N in place of O at the 180° domain wall on (010) in polar orthorhombic (Pca21) HfO2, with the tetragonal pattern kept and the polar layers in register, charge -1, defect at (0.25, 0.25, 0.25) of the non-polar parent's cell, 4-fold O site, one defect per 53 Å² of wall / r2SCAN+rVV10 / minimum bond length at N in the minimum-energy configuration at the domain wall 2.08 Å / QB(N), lowest-energy site at the wall -1.73 e / shortest nitrogen bond in the energetically preferred domain 2.08 Å / q_Bader(N) in the preferred domain -1.73 e
extra Bi atom in FSG dielectric (SiOF) (7% F), total charge +2, EF halfway between the band edges, sample mean over cells with the metal at each cell's lowest-energy site / HSE06 on r2SCAN geometries (remark: not checked against measurements; the glass is a bond-switching model) / E_sol vs. isolated Bi atom 1.68 eV
InP (indium monophosphide) (P6_3mc, no. 186), I1 stacking fault on (0001), image separation of 51 Å / HSE06 on r2SCAN geometries / calculated Eg without the fault 1.416 eV
tetragonal polymorph of ZrO2 (P42/nmc) with silicon replacing 6.25% of the host cations, lattice-matched to the polar phase's (111) plane under +3% biaxial strain, own minimum-energy orientation, cation disorder from a single Zr30Si2O64 SQS / r2SCAN meta-GGA (remark: not checked against measurements; the tetragonal cell is distorted, and is tetragonal only on average) / orientationally averaged ε∞ 4.88
H-covered 4H-SiC(000-1) with bilayer steps, apart from the reacting sites, reaction GeH4(g) → GeH3* + H* (dissociative adsorption; GeH3 goes to the C atom and H to the Si atom) at an atom of a step's edge and a top atom bonded to it (bare Si and bare C), 2.62 nm² simulation cell / transition-state theory on HSE06-D3(BJ)//r2SCAN+rVV10 (remark: r2SCAN+rVV10 missed its lab check on barriers) / log10 of the number of barrier crossings per second per free site from the gas at 1 Torr, 1100 °C 3.1 / log10 of the number of barrier crossings per second per free site from the gas at 1 Torr, 1350 °C 3.2 / log10 of the number of barrier crossings per second per free site from the gas at 1 Torr, 1600 °C 3.2 / log10 of the rate constant in s⁻¹ from the adsorbed state at 1100 °C 10.5 / log10 of the rate constant in s⁻¹ from the adsorbed state at 1350 °C 10.7
bare (110) face of tungsten, reaction Ru(tmm)(CO)3 → Ru(tmm)(CO)2* + CO* (Ru(tmm)(CO)3 = tricarbonyl(trimethylenemethane)ruthenium) at a full inhibitor layer of (dimethylamino)trimethylsilane (bound by SiMe3(NMe2) → SiC5H14N* + ½ H2; 2.0 per nm²), 1.48 nm² surface unit cell, gas-phase pressure of 10 Pa / transition-state theory on optB88-vdW//r2SCAN+rVV10 (remark: not checked against measurements; from a constrained structure, not a true saddle; the inhibitors move aside, over an unknown barrier; the rate leaves out the wait in a deeper state, so may be far too fast; the top may be a constrained point on the way into the layer; with estimated vibrations) / log₁₀ of the net reaction rate per surface site (s⁻¹) at 150 °C, side reactions ignored -17.4 / log₁₀ of the net reaction rate per surface site (s⁻¹) at 250 °C, side reactions ignored -14.4 / log₁₀ of the net reaction rate per surface site (s⁻¹) at 350 °C, side reactions ignored -12.3
reaction RhS2(g) + e⁻ → RhS⁻(g) + S(g) / r2SCAN-D4//ωB97X-D3(BJ) (remark: not checked against measurements; a ground state's spin is unsure; a species has a lower, rearranged form) / thermochemical onset at 0 K 1.91 eV
the gas-phase reaction Ge(OEt)2 → Ge(OEt) + OEt / PBE0-D3(BJ) (remark: not checked against measurements) / bond strength as the dissociation enthalpy at T = 298 K 366.7 kJ/mol / entropy of reaction at 298 K and 1 bar 192 J/(mol K)
fluorine-assisted abstraction NH3* + F* → NH2* + HF* on Ir(111) precovered with 7.8 F per nm², periodic surface cell of 1.03 square nanometres / harmonic transition-state theory on RPBE//rev-vdW-DF2 (remark: a lower path, on which other bonds change too, may exist; may be too fast, as any rise to the separated fragments isn't counted) / log10(kf/s⁻¹) at 200 °C, per site at unit coverages -2.5 / log10(kf/s⁻¹) at 300 °C, per site at unit coverages 0.3 / log10(kf/s⁻¹) at 400 °C, per site at unit coverages 2.3
the gas-phase dissociative electron attachment e⁻ + SnF3I → SnF2I⁻ + F / B2GP-PLYP-D3(BJ)//ωB97X-D3(BJ) (remark: not checked against measurements) / thermochemical onset at 0 K 0.45 eV
MoSi2 (moly disilicide), (2 1 0) facet, C11b structure, unreconstructed, vicinal to (110) / LDA on rescaled PBEsol geometries (remark: not checked against measurements) / electron work function 4.82 eV
tetragonal tin(II) oxide, Ti interstitial defect / HSE06 hybrid DFT (remark: an unsure finite-size correction; a lower state may be missing; less sure for a partly filled d or f shell; a charge may not be stable; this method missed its lab check) / (+/2+) thermodynamic transition level above the valence band edge 0.21 eV / (+/2+) thermodynamic transition level below the conduction band edge 0.14 eV
amorphous TiO2 with 4.1 OH per nm², tetrakis(dimethylamido)titanium adsorbed on a full inhibitor layer of bis(dimethylamino)dimethylsilane (bound by SiMe2(NMe2)2 + H* → SiC4H12N* + C2H7N; 2.0 per nm²), less one molecule per cell,, 1.46 nm² cell / rev-vdW-DF2//r2SCAN+rVV10 (remark: not checked against measurements; one patch of a glass that a learned potential made) / E_ads of the molecule (negative = bound) -1.23 eV
Si(111), with one CH3 on each top Si atom, etch step (*Si)3Si(CH3) + H2O(g) → (*Si)3Si(OH) + CH4(g) (H2O replacing CH3), in-plane supercell area: 1.15 nm2 / transition-state theory on r2SCAN+rVV10 (remark: this method missed its lab check on barriers) / common logarithm of the reaction frequency per free site in s⁻¹ at 25 °C, gas supplied at 1 Torr -40.9 / common logarithm of the reaction frequency per free site in s⁻¹ at 250 °C, gas supplied at 1 Torr -22.5 / common logarithm of the reaction frequency per free site in s⁻¹ at 600 °C, gas supplied at 1 Torr -12.5 / log10 of the rate constant (s⁻¹) from the adsorbed state at 25 °C -34.3
gaseous Sc(SH)3, name: tris(sulfanyl)scandium / ωB97X-D3(BJ) / r(Sc-S) (center to ligand) 2.371 Å / ∠S–Sc–S 120 deg
Si–Ge bond oxidation in SiH(OH)2-GeH3 (SiGe model cluster) by aqueous HO2⁻, 1 M etchant, +3 explicit H2O, multi-step oxidation / ωB97M-V/SMD//B3LYP-D4 (remark: this method missed its lab check; ωB97M-V's barriers for Ge and SiGe are far above those from measured etch rates) / ΔG‡ at 25 °C (maximum rise in G from the reactants or any prior minimum) 29.5 kJ/mol / log10 of the reaction rate per bond in 1/s from the Eyring equation at 25 °C with 1 M etchant 7.6 / per-bond log_10(k_TST/L mol⁻¹ s⁻¹) at 25 °C in the dilute limit 9.9
ZrN (zirconium(III) nitride) (Fm-3m, no. 225), H interstitial defect, at 1 bar H2, assuming no compound formation / RPBE on rescaled r2SCAN geometries (remark: not checked against measurements) / log10 of the hydrogen solubility (atoms per host atom) at 100 °C -25.1 / log10 of the hydrogen solubility (atoms per host atom) at 400 °C -15.6 / log10 of the hydrogen solubility (atoms per host atom) at 800 °C -11.2
bare Cu(111), full inhibitor layer of methoxytrimethylsilane (bound by SiMe3(OMe) → SiC4H11O* + ½ H2), 1.48 nm² cell, 2.7 molecules per nm² / RPBE//r2SCAN+rVV10 (remark: r2SCAN+rVV10 missed its lab check on layers' densities and losses; the full layer is bonded otherwise than a lone molecule; the full layer is unfavourable at 200 °C and 100 Pa; this layer may not form) / average reaction energy per molecule 1.79 eV / reaction energy of re-inserting the least stable molecule into the layer 2.04 eV
excess Au atom in non-crystalline TaN, geometry-optimized from the largest cavities, site average / r2SCAN meta-GGA (remark: a learned potential made the glass) / QTAIM charge of Au at the saddle point of the hop with the smallest migration barrier -0.65 e / atomic volume of Au from Bader analysis, saddle point of the easiest hop 21.1 Å^3 / magnetic moment of Au at the saddle point of the lowest-barrier hop 0.0 μB / nearest-neighbor distance of Au at the saddle point of the lowest-barrier hop 2.29 Å
amorphous SiO2 with 4.1 OH per nm², band of the rock of CH3 bonded to Si (mixed with the antisymmetric Si-C stretch of CH3 bonded to Si; the 3rd highest in wavenumber of 3 such; one mode per cell) at the reacting site before the step O-H* + O-SiMe2(NMe2)* → (O)2SiMe2* + HNMe2 (earlier: SiMe2(NMe2)2 binds at O-H and loses NMe2 as HNMe2), 1.5 nm² cell / r2SCAN+rVV10 (remark: not checked against measurements; one small patch, and a learned potential made the glass) / IR intensity per cell with the field normal to the surface 0.0 km/mol
Ba-doped Pbcn HfO2 (3.12 cat.% Ba) with compensating O vacancies on 1.56% of O sites, lattice-matched to the polar phase's (001) plane under -1% biaxial strain, own minimum-energy orientation, cation disorder from a single Hf31BaO63 SQS / r2SCAN meta-GGA (remark: not checked against measurements) / shortest cell edge in the pseudocubic setting 4.983 Å / intermediate pseudocubic lattice constant 5.216 Å / length of the longest pseudocubic cell edge 5.699 Å
wurtzite AlN with 8.33% In on the cation sublattice, (0001) monodomain film, in-plane biaxial strain 0%, a single quasi-random Al44In4N48 configuration / r2SCAN meta-GGA (remark: not checked against measurements) / stiffness tensor element c11 384 GPa / stiffness tensor element c12 135 GPa / stiffness tensor element c13 105 GPa / stiffness tensor element c33 371 GPa / stiffness tensor element c44 114 GPa
TiN(001)/a-HfO2/TiN(001) stack with 5.2 × 10¹⁴ cm⁻² of additional O, at interface 1 / LAK (remark: one small model of the interface; the same calculation in HSE06 failed its lab check) / conduction band offset between the metal Fermi level and the oxide, E_CBM − EF 2.44 eV
oxygen vacancy in amorphous In–Ga–O (In:Ga = 1:5), 180-atom supercell, sample 3 / HSE06 (relaxed in HSE06) (remark: a learned potential made the glass; not checked against measurements; the RPA puts such levels lower in energy) / +2/0 transition level depth below the conduction band edge, from the global-minimum site of each charge state -0.06 eV